r²SCAN+rVV10 run on N2 adsorbed on hydroxylated monoclinic HfO2(001), with 7.6 bridging OH per nm², coverage 0.95 per nm², intact finished: shortest adsorbate–surface N–Hf distance = 2.73 angstrom, maximum change in N–N bond length upon adsorption = 0.000 angstrom